Simulation summary

the gas-phase dissociation ZrCp(NH2)2 → Zr(NH2)2 + Cp
functional: CCSD(T)//ωB97X-D3(BJ)
remark: not checked against measurements; a ground state's spin is unsure
bond cleavage energy at 0 K: 4.70 eV

the gas-phase dissociation SrCp2 → SrCp + Cp
functional: CCSD(T)//ωB97X-D3(BJ)
remark: not checked against measurements
bond cleavage energy at 0 K: 3.86 eV

dissociation of gaseous Nb(SH)5 into Nb(SH)4 and SH
functional: CCSD(T)//ωB97X-D3(BJ)
remark: not checked against measurements
bond cleavage energy at 0 K: 2.08 eV

gas-phase dissociation Pd(NH2)(hfac) → Pd(hfac) + NH2, hfac: hexafluoroacetylacetonato
functional: PBE0-D3(BJ)//ωB97X-D3(BJ)
remark: not checked against measurements
bond cleavage energy at 0 K: 2.03 eV

gas-phase dissociation Sb(OH)(OiPr)2 → Sb(OiPr)2 + OH
functional: B2GP-PLYP-D3(BJ)//ωB97X-D3(BJ)
remark: not checked against measurements
bond cleavage energy at 0 K: 3.82 eV

the gas-phase dissociation GaMe2(NC4H8) → GaMe2 + NC4H8, ligand: pyrrolidino
functional: CCSD(T)//ωB97X-D3(BJ)
remark: not checked against measurements
bond cleavage energy at 0 K: 3.54 eV

gas-phase dissociation YCl3(NHMe2) → YCl3 + HNMe2
functional: CCSD(T)//ωB97X-D3(BJ)
remark: not checked against measurements
bond cleavage energy at 0 K: 1.76 eV

gas-phase dissociation CoCp(NMe3) → Co(NMe3) + Cp
functional: PBE0-D3(BJ)//ωB97X-D3(BJ)
remark: not checked against measurements
bond cleavage energy at 0 K: 3.37 eV